First-principles data

Compound & Space group & Case & Method & Result \\
\hline
Zn4Te3S & Cm & +2% uniaxial strain along [010] & Stillinger-Weber (force field) & volume 26 Å³ per atom \\
α-calcium fluoride & - & -1.5% uniaxial deformation along [110] & PBE & lowest optical phonon at the zone centre (negative if imaginary) 234.8 cm⁻¹ \\